DFT results

According to r²SCAN, K2U2MoO10 in P21/c has an electron density-of-states effective mass of 15 m_e, an effective density of states in the conduction band at 300 K of 1.5e+21 cm^-3, a CB1–CB2 separation of 0.00 eV, a mh of 7.0 m_e, a hole density-of-states effective mass of 7.4 m_e and a VB effective density of states at 300 K of 5.1e+20 cm^-3.

At the HSE level, Li3Mg2US6 in C2/m shows a theoretical smallest valence-to-conduction band separation at the same k-point of 2.82 eV.